Crystal & Symmetry & Case & Functional & Near-Fermi-level density of states (DOS, window half-width ≈ 0.2 eV) [states/eV per atom] \\
\hline
tetragonal Rh$_2$Pd(100) slab & I4/mmm, No. 139 & 4.0 Å film & r2SCAN+SOC & 1.806 \\